compound & space group & theory & result \\
\hline
CaZnRuSi2 & I-4m2 & DFT-PBEsol & formation energy -0.47 eV per atom \\
Ba3InO & Pm-3m & DFT-HSE06 & density of states within about 0.2 eV of the Fermi level 0.893 states/eV per atom \\
Ta4V3 & P6/mmm & DFT-r2SCAN & phonon-limited resistivity at 300 K 62.4 μΩ cm \\
LaBiO2Se & P21/m & MACE-MPA-0 (machine-learned potential) & volume 21.4 Å³ per atom \\